Task: estimate the DFT (LDA) result for monoclinic GaAlIn4P3As3 (Cm, no. 8) (remark: doubtful: it includes the strain energy of another functional's geometry).
Answer: E_mix (ref. In4Ga2P3As3 and In4Al2P3As3, both Cm) 0.426 meV/atom